DFT results

BaRh2GeP, thin film exposing the (100) face, ≈8-Å-thick layer
functional: r2SCAN meta-GGA
density of states within about 0.2 eV of the Fermi level: 0.492 states/eV per atom

SrPtO3 [Cmcm]
functional: r2SCAN meta-GGA
formation energy: -1.7 eV/atom

BaSiSe3 [C2/m, no. 12], As at the Se position (AsSe) (3-fold site), with 4.17% arsenic
functional: HSE06 hybrid DFT
remark: doubtful
calculated widest gap near the Fermi level: 1.487 eV

Ru3PtGa4 (10-10) [R-3m, no. 166], 4.9-Å-thick slab
functional: r2SCAN meta-GGA
work function: 4.8 eV

IrCo2AgAl4 [R-3m], (11-20) surface, 10.4 Å film
functional: r2SCAN meta-GGA
work function: 4.9 eV

Zr4MoIn3 [P4/mmm], neutral In vacancy (12-fold site), 32-atom cell
functional: r2SCAN+SOC
density of states within about 0.4 eV of the Fermi level: 0.601 states/eV per atom

Mg6Ga2N [Fm-3m], (111) surface, 19.8 Å film
functional: MS-PBEl
calculated band gap: 0.0 eV

Mg2Au9Zn [P4/mmm], neutral B interstitial, 24-atom cell, from the pure elements
functional: BEEF-vdW
remark: doubtful: it includes the strain energy of another functional's geometry
formation energy: 2.5 eV

Li2TlCl3 [Immm, no. 71]
functional: DFT (PBEsol)
mean electron effective mass: 0.55 m_e

Mg4Ag2Cu [R-3m], neutral Mg vacancy (13-fold site), 28-atom cell, from the pure elements
functional: PET-OMAD-S (machine-learned potential)
formation energy: 1.2 eV

PtAgBi6 [R-3, no. 148]
functional: HISS
remark: doubtful
density of states within about 0.4 eV of the Fermi level: 0.375 states/eV per atom

PtNi2Cu5 [Pbam, no. 55], Ag at the Pt position (AgPt), 1 in every 4 substituted
functional: DFT (PBEsol)
density of states within about 0.4 eV of the Fermi level: 0.812 states/eV per atom